Computed values

Q: What does r²SCAN+rVV10 give for NH4(HCl)4Cl (I41/a, #88)?
A: The calculated least direct gap is 6.28 eV.